Compound & Theory & Remark & Work of separation [J/m²] & Work of adhesion (at most twice the metal's surface energy) [J/m²] & Contact angle [degrees] \\
\hline
Cr(110) on a Bi$_2$O$_3$(010) substrate & r²SCAN+rVV10 & the interface didn't stay intact; this method failed its lab check & 1.56 & 1.56 & 120 \\